clean (110) facet of rutile-structured SnO2, top Sn atom (originally bonded to 5 O), 1.29 nm² surface cell
functional: r²SCAN+rVV10
remark: sensitive to the slab's thickness
net Bader charge on the Sn atom: 2.53 e
length of the shortest bond between Sn and a surface atom: 1.98 Å